Computed values

Formula & Symmetry & Functional & Volume [Å³/atom] \\
\hline
EuBeSiO$_4$ & Cc & PBE & 12 \\